Simulation summary

Within HSE06, the point defect Hg_In in intermetallic Mg2La3In (C2/m) (site fraction 1/4) is found to have a substitution energy E_sub of 0.19 eV.
zirconium aluminum tin antimonide (Zr10AlSnSb4) (I422) was studied in PET-MAD-S 1.6 (machine-learned potential), where its ΔHf equals -0.77 eV atom⁻¹.
Within r2SCAN, the point defect V_Sb[0] in Zn2ScSbO6 (R3) (40-atom host supercell) is found to have a total magnetization of the cell of 5 Bohr magnetons and a maximum atom-resolved spin moment of 0.756 Bohr magnetons.
Within HSE06, a (110)-cut slab of ordered AlP0.5As0.5 (~8 Å thick, outermost As replaced by Sb) is found to have a VBM depth below vacuum of 5.79 eV.
Within vdW-DF2, the point defect H_i[0] in zirconium niobium nitride (ZrNbN2) (P6_3mc) (32-atom supercell, referenced to the pure elements) (remark: doubtful) is found to have an energy of formation of 1.12 eV.
The point defect V_Si[0] (next to 8 Co and 2 Ni) in cobalt nickel silicide (Co3NiSi2) (Pmn2_1) (24-atom host supercell) was studied in PBEsol, where its near-Fermi-level density of states (DOS, window half-width ≈ 0.4 eV) equals 1.024 states/eV per atom, its degree of spin polarisation around EF equals -20.06 %, its total magnetization of the cell equals 6.139 Bohr magnetons and its maximum atom-resolved spin moment equals 0.817 Bohr magnetons.
Within r2SCAN+SOC, the point defect V_Sr[0] in intermetallic SrHfIr2Al (I-4m2) (25-atom host supercell) is found to have a near-Fermi-level density of states (DOS, window half-width ≈ 0.4 eV) of 0.478 states/eV per atom.
A (100) slab of AlGa3BAs5 (Imm2) (5.8 Å thin film) was studied in r2SCAN+D3(BJ), where its surface energy equals 0.95 J m-2.